Computed values

crystal; space group; system; theory; remark; result
low-density a-InGaZnO4 model with ρ = 5.24 g·cm⁻³; -; "Zn atom (bonded to 3 O; to 4 O without the defect; 3.61 Å from the defect) at interstitial H (charge -1; as a hydroxyl; nearest metals Zn at 2.6 Å, In at 2.7 Å, Ga at 3.4 Å, Ga at 3.5 Å and Zn at 3.6 Å)"; LAK on r²SCAN geometries; "such values missed their lab check; a learned potential made the glass; metals trap two of the electrons, and in HSE06 such forms are almost never as stable as charge +1; includes a lasting rearrangement of the glass"; ⁶⁷Zn C_Q 53.9 MHz
nickel monosilicide (NiSi); Pnma, No. 62; randomly distributed Rh_Ni substitutional defects, 12.0 per 100 lattice sites, or 24% of the Ni sites; LDA on PBEsol geometries; a cell changed shape, which a film might not allow; density of states at the Fermi level 0.27 states/(eV atom)
W2N; I41/amd; free-standing 1.13 nm thick (101) film, 18 atomic layers, both faces W-terminated and cut 0.94 Å above the next N/W layer; RPBE on rescaled r²SCAN geometries; functionals differ widely on its moments; "max. site magnetic moment 0.25 μ_B; lowest signed atom-resolved magnetic moment (positive along the largest moment) -0.02 μ_B; summed site magnetic moments Σm_i per 18-atom cell 0.54 μ_B"
α-Ga2O3 in space group R-3c with H on 1.04% of its O sites, N(H) = 6.5×10²⁰ cm⁻³; -; periodic array of neutral dopants, at the undoped r2SCAN lattice, no spin-orbit coupling; TASK on r²SCAN geometries; the same calculation in HSE06 missed its lab check; "electron optical mass 0.451 m0; unscreened free-carrier plasma energy 1.41 eV"
the reaction MoO2(CH3)I* + H* → MoO2I* + CH4* on Mo(111); -; -; rev-vdW-DF2; -; "Mo-C separation at the saddle point for the dissociating bond 2.35 Å; C-H bond length in the transition state (forming bond) 1.59 Å; ν‡ (magnitude of the imaginary frequency, fixed slab) 1015 cm^-1; transition-state net Bader charge of the adsorbate -1.89 e; zero-point energy contribution to the forward activation barrier 0.03 eV"
fluorinated wurtzite ZnO(10-10), with 11.9 F per nm²; -; ligand transfer F* + TiBr4 → Br* + TiFBr3, which hands Br to a top Zn atom (originally bonded to 4 F and 1 O), 1.34 nm² cell; transition-state theory on ωB97M-V//r²SCAN+rVV10; "r2SCAN+rVV10 missed its lab check on barriers; a higher saddle may lie on the way; a ligand has nearly transferred in the adsorbed state; a lower path may exist; the barrier may be largely the molecule's release from another site; the surface is metastable, as it has a lower form"; "base-10 logarithm of the forward rate constant in s⁻¹ at 150 °C, with the adsorbed state as the initial state 2.2; base-10 logarithm of the forward rate constant in s⁻¹ at 250 °C, with the adsorbed state as the initial state 4.4; base-10 logarithm of the forward rate constant in s⁻¹ at 350 °C, with the adsorbed state as the initial state 5.9"
Si3H8 adsorbate on the CoSi(100) slab with mixed Co–Si termination and a pre-existing adlayer of 4.3 PF3 units per nm²; -; 1.17 nm² cell; rev-vdW-DF2; -; "shortest Si-Co distance (adsorbate Si, surface Co) 2.41 Å; shortest H-Co distance (adsorbate H, surface Co) 1.56 Å; d_max(Si-H) within the adsorbate 1.72 Å; longest Si-Si bond length in the adsorbate 2.37 Å"
uncovered (100) face of Si0.5Ge0.5, reconstructed into asymmetric dimers with primitive (2×2) periodicity; -; C atom (bonded to 2 C and O) of intact adsorbed acetylacetone (enol), coverage 0.82 per nm²; r²SCAN ΔSCF on r²SCAN+rVV10 geometries; "not checked against measurements; one random arrangement of the alloy"; initial-state part of the C 1s shift (relative to C bonded to O and 2 C in gaseous Hacac, 1.31, 1.38 and 1.49 Å from its heavy neighbours) 0.00 eV
α-cristobalite SiO2(101) at a hydroxyl coverage of 4.9 nm⁻² (one OH per silanol Si); -; "reaction Zr-O-H* + InMe3 → Zr-O-InMe2* + CH4 (next cycle's ligand exchange; following O-H* + ZrCl4 → O-ZrCl3* + HCl and then O-ZrCl3* + H2O → O-ZrCl2(OH)* + HCl and then O-ZrCl2(OH)* + H2O → O-ZrCl(OH)2* + HCl and then O-ZrCl(OH)2* + H2O → O-Zr(OH)3* + HCl; the grafted Zr is bonded to one O and one OH of the surface), 1.63 nm² cell"; RPBE//r²SCAN+rVV10; not checked against measurements; initial-state adsorption energy ΔE_ads (negative if energetically favourable) 0.17 eV
zinc-blende cadmium monosulfide; F-43m, No. 216; gadolinium dopant on a cadmium site; HSE06 + a hydrogenic model with r²SCAN's band mass; "this method missed its lab check; 4f levels left out"; "charge-state transition level (1+/0) referenced to the VBM 2.08 eV; charge-state transition level (1+/0) under the CBM 0.03 eV"
thermal ALD of CuAl2 on Al/Cu-terminated θ-CuAl2(101) from Cu(P(CH3)3)Cp, then Al(C2H5)3; -; doses: 10 Pa for 2 s then 100 Pa for 10 s, with 5 s purges; a mean-field microkinetic model on r²SCAN+rVV10//rev-vdW-DF2 (worse than guessing on published processes); "this model missed its lab check; the precursor already loosens a ligand as it lands; the model has no sink for the precursor's carbon, so any that stays limits growth; saturation is unsure, as dense layers rebuild the surface; self-limited growth, off the film's composition, with solid C favoured; not yet steady"; "net Al atom uptake per ALD cycle at 200 °C 0.27 atoms/nm²; net Cu atom uptake per ALD cycle at 200 °C 2.4 atoms/nm²"
β-Si3N4(0001) with a NH2 coverage of 6.0 nm⁻² and a NH coverage of 6.0 nm⁻²; -; "etch step (*N)SiF3 + HF(g) + HF(g) → *NH + HF(g) + SiF4(g) (HF breaking the last Si-N back bond, with a second HF as the proton's relay; once the site has reacted with 2 HF; the site also has a dative bond), 1.50 nm² cell"; r²SCAN+rVV10; "not checked against measurements; a proton is already shared or passed in the adsorbed state; other bonds change too; the reference surface relaxed to a lower form"; ΔEco-ads of the two molecules prior to reaction (negative means binding) -1.73 eV
interstitial oxygen near the Si(001)/SiO2 interface (model 2); -; 1.5 Å into the Si from interface 1, bonded to 2 Si at charge 0; TASK; "one site in one model; shallow levels aren't counted"; defect charge stable across the Si bandgap 0.00 e
3C-SiC; F-43m; interstitial K, in the lowest form on its migration path; HSE06; not checked against measurements; "relaxation volume of the defect with charge +1, electron chemical potential at the VBM 19.5 Å³; relaxation volume in charge state +1 with the Fermi level at the conduction band minimum 19.1 Å³"
polar orthorhombic (Pca21) ZrO2 with Sc on 6.25% of the cation sites and Cl on 3.12% of the anion sites; -; stress-free, one quasi-random Zr30Sc2O62Cl2 cell, single domain, axis 1 the long one and 3 along the polarization as counted from fluorite; r2SCAN; not checked against measurements; "piezoelectric charge constant d33 -3.0 pm/V; piezoelectric charge constant d31 -4.9 pm/V; piezoelectric charge constant d32 -3.2 pm/V; piezoelectric charge constant d15 -5.1 pm/V; piezoelectric charge constant d24 8.1 pm/V; piezoelectric strain coefficient d33,f of a laterally clamped film, along c -5.16 pm/V"
zinc-blende ZnS; F-43m, No. 216; phosphorus dopant on a sulfur site, net spin 1 μB at charge +2 and 0 μB at charge +1; DD-r²SCAN; "one charge is never the lowest (negative U); such values missed their lab check"; "vertical emission energy for radiative electron capture at charge state +2 2.88 eV; E_opt (vertical), hole photoionization to the valence band from charge +2 1.06 eV"
bare θ-TaN(0001), ending in Ta; -; "Mo atom (in C6MoO6; bonded to 6 C, and to 2 Ta of the surface) of reacted Mo(CO)6 (split into C5MoO5 (on Ta) and CO (on Ta)), coverage 1.12 per nm²"; PBEsol ΔSCF on r²SCAN+rVV10 geometries; "not checked against measurements; the surface is metastable, as it has a lower form; other products may be lower; less sure for a transition metal in a compound"; vacuum-referenced Mo 3d5/2 binding-energy shift from Mo bonded to 6 C in gas-phase molybdenum hexacarbonyl (using the adsorbate-free surface's work function) -1.69 eV
platinum cobaltate (PtCoO2); R-3m, No. 166; delafossite structure, in shear on (0001) along [0-110], other stresses relaxed; PBEsol; not checked against measurements; shear strain (engineering) at peak stress 35 %
the reaction (CH3)2NNH2* → N(CH3)2* + NH2* on Rh(111) precovered with 3.0 PF3 per nm²; -; 1.01 nm² cell; rev-vdW-DF2; the layer rearranges into a higher form than its reference, and a lower one may exist; "breaking N–N bond length in the transition state 2.48 Å; ν‡ (magnitude of the imaginary frequency, fixed slab) 115 cm^-1; transition-state net Bader charge of the adsorbate -0.05 e; zero-point energy contribution to the forward activation barrier -0.17 eV"
tungstenite (tungsten(IV) sulfide); P63/mmc, No. 194; complex of a tungsten-site vacancy and a nitrogen dopant on a sulfur site, 2H polytype, at the measured lattice, charge 0, Cs symmetry, local vibrational mode: the 2nd highest of 2; r2SCAN; -; "harmonic vibrational wavenumber 497 cm^-1; harmonic LVM frequency (defect nitrogen as ¹⁵N instead of ¹⁴N) 483 cm^-1"
gaseous Mg(vinyl)Cl; -; name: chloro(vinyl)magnesium; binary-encounter-Bethe (BEB) theory on Hartree-Fock orbitals with an ωB97M-V threshold; this method missed its lab check; maximum total electron-impact ionization cross section 11.0 Å²
hydroxylated m-ZrO2(-111) slab with 4.5 bridge-bonded OH per nm² of surface; -; "N atom (bonded to 2 C and Zr, and to Zr of the surface; one of 2 alike) of intact adsorbed Zr(NMe2)4, coverage 0.75 per nm²"; PBEsol ΔSCF on r²SCAN+rVV10 geometries; "its lab check passed, but had no case like this; a bond of the surface opens"; binding energy Eb of the nitrogen 1s level with respect to the vacuum level of the surface without adsorbates (calibrated to one measured line) 402.57 eV
the reaction 5 TiCl4(g) + 13 SiH3CH3(g) → Ti5Si3(s) + 10 SiCl2(g) + 13 H2(g) + 13 CH4(g); -; -; optB88-vdW//rev-vdW-DF2; this method missed its lab check, putting depositions too far uphill; "reaction energy (electronic) 13.37 eV; ΔG_rxn (200 °C, each gas at 1 bar) 2.83 eV; ΔG_rxn (300 °C, each gas at 1 bar) 0.71 eV; ΔG_rxn (400 °C, each gas at 1 bar) -1.42 eV"
W-doped MgZnO2 (Pmc2₁), 6.25% W_Zn, 1.3×10²¹ cm⁻³; -; ordered alloy, periodic array of neutral dopants, at the undoped r2SCAN lattice, site symmetry 1, no spin-orbit coupling; TASK on r²SCAN geometries; "not checked against measurements; another form is close in energy, and other methods may prefer it"; "mean energy of the lowest minority-spin W d level in the conduction band above the valence band edge 5.06 eV; Ed,min − EV for the lowest minority-spin W d level in the conduction band 4.60 eV; maximum energy of the lowest minority-spin W d-like conduction-band resonance above E_VBM 5.52 eV; occupancy of the lowest W d level in the conduction band, minority spin 0.0 %; W weight of the lowest minority-spin W d level in the conduction band 67 %"
a-GaZnO (Ga:Zn = 1:5); -; "Zn atom (bonded to 3 O and 1 H; to 4 O without the defect; 1.72 Å from the defect) at interstitial H (charge -1; as H on metal; nearest metals Zn at 1.6 Å, Zn at 1.7 Å, Zn at 3.1 Å, Zn at 3.5 Å and Ga at 3.5 Å)"; r2SCAN; "such values missed their lab check; a learned potential made the glass; usually not the lowest form at this charge; includes a lasting rearrangement of the glass"; "⁶⁷Zn C_Q 25.3 MHz; electric-field-gradient (EFG) asymmetry η 0.51"
H3PO4-assisted hydrolysis of the Si–O bond in the silicon oxynitride cluster model Si(OH)3-OSi(NH2)3 in aqueous solution; -; 3 further explicit waters, etchant at 1 mol/L, an alternative to the lowest path found, associative path; ωB97M-V/C-PCM//B3LYP-D4; this method missed its lab check; activation free energy at 25 °C (largest rise from the reactants or any earlier minimum) 87.4 kJ mol⁻¹
surface reaction NiCl2(ads) + Zn(ads) → NiCl(ads) + ZnCl(ads) on Ni(111); -; -; r²SCAN+rVV10//rev-vdW-DF2; "the same calculation in rev-vdW-DF2 missed its lab check; close to its periodic image, so may depend on the cell's size"; activation energy Ea (reference: reactants adsorbed separately) 0.45 eV
amorphous In-Ga-Zn oxide (In:Ga:Zn = 2:1:2); -; "In atom (neighbours O at 2.08, 2.13, 2.20, 2.46 and 2.57 Å; H at 1.75 Å; nearest metal Ga at 3.02 Å; 1.75 Å from the defect) at an O vacancy holding two H (charge +2; as one H on metal and a hydroxyl; the missing O was bonded to 2 In and 1 Zn; nearest metals In at 1.8 Å, Zn at 2.5 Å, Zn at 2.7 Å, In at 2.8 Å and Zn at 3.2 Å)"; HSE06 ΔSCF on r²SCAN geometries; "not checked against measurements; a learned potential made the glass; the structure isn't a minimum in HSE06; includes a lasting rearrangement of the glass; without the cell's charged background, about 0.2 eV higher per unit of positive charge"; In 3d binding energy relative to the average for indium in the defect-free film 0.42 eV
diamond cubic Si; Fd-3m; Bi on Si's site next to a vacancy of Si, charge +1, spin 1, about Cs symmetry, nucleus: Si with 4 Si at 2.36 Å, 5.92 Å from the atom with the most spin, mean of 2 alike; r²SCAN on HSE06 geometries; the ground state is unsure; Voronoi spin population of the atom 0.017 electrons
the reaction SiCl2F2* → SiClF2* + Cl* on Co/Si-terminated CoSi2(110); -; -; harmonic transition-state theory on optB88-vdW//rev-vdW-DF2; the same calculation in rev-vdW-DF2 missed its lab check on barriers; "lg(k_fwd/s⁻¹) at 200 °C 5.5; lg(k_fwd/s⁻¹) at 300 °C 6.6; lg(k_fwd/s⁻¹) at 400 °C 7.4; common logarithm of the rate constant of the back reaction in s⁻¹ per site, at 300 °C and unit coverages 0.4; log10 γ at 300 °C, γ = reaction probability per gas-surface collision -5.9"
Fe_Ga point defect close to the interface of amorphous Al2O3 on amorphous InGaZnO4; -; 0.4 Å into the amorphous InGaZnO4 from interface 2, at a site bonded to 5 O; TASK; "one site in one model; the glass itself may hold the carrier"; Fermi level above the amorphous InGaZnO4 VBM at which charge states +1 and 0 have equal formation energy 0.49 eV
gaseous SnH2Cl; -; name: chlorodihydridotin; binary-encounter-Bethe (BEB) theory on G0W0 levels//ωB97X-D3(BJ); not checked against measurements; E(σ_max) for electron-impact ionization 58 eV